First-principles data

tin substituting for nickel at the Σ9 (221)[1-10] symmetric tilt grain boundary in CsCl-type NiAl, area per solute atom of 0.74 nm² / RPBE (remark: not checked against measurements; the cut leaves faces that lie above the crystal's plain ones) / Rice-Wang change in the work of separation per solute atom (negative if embrittling) (solute at its most stable site on either fracture surface): -2.60 eV
NiCl2 + CH3SH → Ni(CH3S)Cl + HCl (gas-phase protonolysis) / ωB97X-D3(BJ) / Ni-Cl distance (reacting bond in the first reactant): 2.07 Å / Ni-Cl Mayer bond order (reacting bond in the first reactant): 1.15 / Hirshfeld charge on the Ni in the first reactant: 0.41 e / H-S distance (reacting bond in the second reactant): 1.34 Å / H-S Mayer bond order (reacting bond in the second reactant): 0.98
wurtzite ZnO (P6_3mc, No. 186), Te_O, net magnetization 1 μB (q = +1), 0 μB (q = 0) / DD-r2SCAN + one-dimensional multiphonon theory with HSE06 coupling (remark: other routes probably dominate; such values missed their lab check badly, and real capture can be far faster) / direct multiphonon capture cross-section at 300 K (electron capture at charge +1): 9.4e-24 cm²
ferroelectric orthorhombic HfO2, Zr_Hf-Zr_Hf complex, charge -1, spin 1/2, about C1 symmetry, nucleus: Zr with 7 O at 2.08 to 2.27 Å, part of the defect and with the most spin / DD-PBE0 on HSE06 geometries (remark: hardly checked against measurements for such a metal; much of the isotropic part may be the PAW potential's error; the isotropic part is numerically unsure by about 3 MHz; the electron may be partly the host's own; the orbital term is left out, and may be large; the isotropic part lacks core polarization) / isotropic ⁹¹Zr hyperfine coupling a: 49.9 MHz
4H-SiC, Mg_Si-Be_Si complex, 4H polytype, charge -1, spin 1/2, on the hexagonal site of Si and the hexagonal site of Si, about C1 symmetry, nucleus: C with 3 Si at 1.86 to 1.91 Å, 5.5 Å from the atom with the most spin / PBEsol on HSE06 geometries (remark: may be spin-contaminated) / isotropic ¹³C hyperfine coupling a: -1.48 MHz / axial ¹³C hyperfine coupling b (A∥ = a + 2b): -0.86 MHz / net spin on the atom (in its Voronoi cell): -0.008 electrons
single Zn adatom on bare rutile TiO2(110), unreacted adsorbed state / r2SCAN+rVV10 (remark: this method missed its lab check; depends on the slab's thickness) / binding energy against the free atom (positive if bound): 0.39 eV
diamond cubic Si (Fd-3m), Zn on Si's site next to interstitial Co, net spin 1 μB at charge 0 and 2 μB at charge -1 / r²SCAN (remark: the spin is unsure; other motions may carry the capture; such barriers missed their lab check, and real ones can be far lower) / Marcus capture barrier (hole capture at charge -1): 0.17 eV
bare Rh(111), band of the bend of CH bonded to two C and Rh (mixed with the C-C stretch of CH bonded to two C and Rh; the 4th highest in wavenumber of 6 such; one mode per cell) at the reacting site after the step RuCp2 → Ru(C5H5)* + C5H5*, 1.0 nm² cell / r2SCAN+rVV10 (remark: not checked against measurements; the product may have lower forms) / infrared intensity (per cell, field normal to the surface): 0.0 km/mol